{"compound": "aqueous-phase [Cr(C2H7NO)(H2O)5]3+", "system": "octahedral, quartet, ligand bound by 1 alcohol O, protonated at amine N; ligand, in any protonation state: ethanolamine", "method": "B3LYP-D4/C-PCM with 12 explicit outer waters", "mean bond length from Cr to the ligand's alcohol O [Å]": 1.894, "mean bond length from Cr to water [Å]": 2.029, "number of hydrogen bonds donated to the outer waters": 12, "number of hydrogen bonds accepted from the outer waters": 4}